Q: What does RPBE on r2SCAN geometries give for dissolved Na in IrO2 (P42/mnm) (rich limits set by the pure elements or spontaneous vacancies, ignoring other compounds) (remark: the same calculation in r2SCAN missed its lab check; this route is in doubt)?
A: The equilibrium activation energy of diffusion by Ir vacancies, from its most stable site (Ir-rich) is 5.70 eV and the equilibrium activation energy of diffusion by Ir vacancies, from its most stable site (O-rich) is 3.88 eV.